Calculated properties

harmonic transition-state theory on optB88-vdW//rev-vdW-DF2 run on surface reaction RuCl2(CO)3_ads → RuCl2(CO)2_ads + CO_ads over Ru(0001) (remark: the same calculation in rev-vdW-DF2 missed its lab check on barriers; it probably has a faster way to split; further bonds break past the saddle) finished: log10 of the forward rate coefficient in s⁻¹ at 200 °C = 10.5, log10 of the forward rate coefficient in s⁻¹ at 300 °C = 10.9, log10 of the forward rate coefficient in s⁻¹ at 400 °C = 11.1, base-10 logarithm of the per-site reverse rate constant in s⁻¹ at 300 °C and unit coverages = 5.7, log10 of the probability of reaction per surface impingement from the gas at 300 °C = 0.0
harmonic transition-state theory on r2SCAN+rVV10//rev-vdW-DF2 run on reaction MoO(acac)2(OH)* → MoO2(acac)2* + H* on Mo(110), acac: acetylacetonate (remark: the same calculation in rev-vdW-DF2 missed its lab check on barriers; the program warned about an electronic state) finished: log10 of the forward rate coefficient in s⁻¹ at 200 °C = 0.7, log10 of the forward rate coefficient in s⁻¹ at 300 °C = 3.0, log10 of the forward rate coefficient in s⁻¹ at 400 °C = 4.5